Simulation summary

Task: estimate the r2SCAN+rVV10 result for KSb<sub>2</sub>Se<sub>4</sub> (011) [P-1] (Se termination above Se and K, from the bulk band edges).
Answer: electron affinity 3.5 eV

Task: estimate the DFT (r2SCAN) result for the (102) surface of MnGa2S4 [I-4] (ending in S over MnGa2S3, from the bulk band edges).
Answer: electron affinity 4.0 eV

Q: What does r2SCAN+rVV10 give for Al<sub>2</sub>InAg<sub>3</sub>Se<sub>6</sub> (105) [I-4] (InSe termination above Se, from the bulk band edges)?
A: The electron affinity is 4.7 eV.

Q: What does r2SCAN+rVV10 give for Cd<sub>2</sub>MgTe<sub>3</sub> (010) [Cc] (Cd<sub>2</sub>Te<sub>2</sub> termination above MgCdTe<sub>2</sub>, from the bulk band edges)?
A: The electron affinity is 4.0 eV.

Task: estimate the hybrid DFT (HSE06) result for TaCu<sub>2</sub>AgSe<sub>4</sub> (100) [P-42m] (a half-occupied layer of Cu termination above 2 Se, from the bulk band edges).
Answer: electron affinity 2.8 eV

Task: estimate the DFT (r2SCAN) result for Ru<sub>2</sub>Bi<sub>4</sub>O<sub>11</sub> (010) [P-1] (BiO termination above O and Bi, from the bulk band edges).
Answer: electron affinity 4.5 eV

Q: What does DFT (r2SCAN) give for ZnCa<sub>2</sub>Si<sub>2</sub>O<sub>7</sub> (110) [P-42<sub>1</sub>m] (SiO termination above 2 O, from the bulk band edges)?
A: The electron affinity is 1.9 eV.

Task: estimate the hybrid DFT (HSE06) result for the (110) surface of Ba2ZrTiO6 [Fm-3m] (ending in 2 O over Ba2ZrTiO2, from the bulk band edges).
Answer: electron affinity 3.3 eV

Q: What does hybrid DFT (HSE06) give for C<sub>6</sub>H<sub>3</sub>B<sub>3</sub>F<sub>9</sub>K<sub>3</sub> (010) [P-1] (F termination above KHF, from the bulk band edges)?
A: The electron affinity is 1.1 eV.

Q: What does hybrid DFT (HSE06) give for the (001) surface plane of SeS (selenium monosulfide) [P1] (a half-occupied layer of Se termination above S, S, Se and Se, from the bulk band edges)?
A: The electron affinity is 3.4 eV.

Task: estimate the r2SCAN+rVV10 result for the (11-20) surface of RhTe6Br3 [R-3c] (ending in Br over Te2Br2, from the bulk band edges).
Answer: electron affinity 4.8 eV

Task: estimate the hybrid DFT (HSE06) result for the (110) surface of SrRh2F11 [I4/mcm] (ending in F (out of Rh2F4) over RhF4, from the bulk band edges).
Answer: electron affinity 7.6 eV

Q: What does DFT (r2SCAN) give for double perovskite MoZnSr<sub>2</sub>O<sub>6</sub> (100) [I4/m] (O termination above O, from the bulk band edges)?
A: The electron affinity is 3.9 eV.

Q: What does hybrid DFT (HSE06) give for the (21-30) surface of 2H-AgGaO2 [P63/mmc] (ending in AgO2 over 2 Ga, from the bulk band edges)?
A: The electron affinity is 4.0 eV.

Task: estimate the hybrid DFT (HSE06) result for the (10-10) surface of MnSnVF6 [P-31c] (ending in half a plane of Sn2F4 over MnV, from the bulk band edges).
Answer: electron affinity 1.6 eV

Task: estimate the hybrid DFT (HSE06) result for ordered Cd<sub>0.125</sub>Zn<sub>0.875</sub>Se (110) [F-43m] (CdZn<sub>3</sub>Se<sub>4</sub> termination above Se, from the bulk band edges).
Answer: electron affinity 4.0 eV

Q: What does hybrid DFT (HSE06) give for the (110) surface plane of BaNiF<sub>4</sub> (barium nickel fluoride) [Cmc2<sub>1</sub>] (F termination above Ba, from the bulk band edges)?
A: The electron affinity is 0.5 eV.

Q: What does DFT (r2SCAN) give for the (100) surface plane of CuTiF<sub>6</sub> (copper(II) hexafluorotitanate) [P-1] (a half-occupied layer of Cu termination above F, from the bulk band edges)?
A: The electron affinity is 6.9 eV.

Q: What does hybrid DFT (HSE06) give for the (01-18) surface of InAlAs2 [R3m] (ending in As over InAlAs, from the bulk band edges)?
A: The electron affinity is 4.0 eV.

Task: estimate the DFT (r2SCAN) result for Ba<sub>3</sub>Ge<sub>2</sub>B<sub>6</sub>O<sub>16</sub> (011) [P-1] (a half-occupied layer of Ba termination above B, from the bulk band edges).
Answer: electron affinity 0.2 eV

Q: What does hybrid DFT (HSE06) give for InGdBa<sub>3</sub>S<sub>6</sub> (11-20) [R-3c] (2 Ba termination above 2 S, from the bulk band edges)?
A: The electron affinity is 1.2 eV.

Task: estimate the hybrid DFT (HSE06) result for IrMn<sub>2</sub>Ba<sub>3</sub>O<sub>9</sub> (10-11) [R-3m] (Ba termination above O, from the bulk band edges).
Answer: electron affinity 3.0 eV

Q: What does hybrid DFT (HSE06) give for the (31-2) surface plane of BiSe<sub>2</sub> (bismuth diselenide) [C2/m] (Se termination above Se, Se and Bi, from the bulk band edges)?
A: The electron affinity is 4.1 eV.

Q: What does hybrid DFT (HSE06) give for HgCs<sub>3</sub>Br<sub>5</sub> (001) [Pnma] (Br termination above Br and 2 Cs, from the bulk band edges)?
A: The electron affinity is 3.6 eV.